DFT results

With r2SCAN+rVV10, we obtain for SrPb4Se5 (I4/m, #87) a net spin moment of 0.00 μB/atom. Calculations on Ba9Zr8SnO27 (P-31m, #162) with r²SCAN yield a net spin moment of 0.00 μB/atom. Calculations on NiBe2 (R3m, #160) with r²SCAN yield a net spin moment of 0.00 μB/atom. Calculations on 6H-gallium monophosphide (P63mc, #186) with r2SCANh yield a net spin moment of 0.00 μB/atom.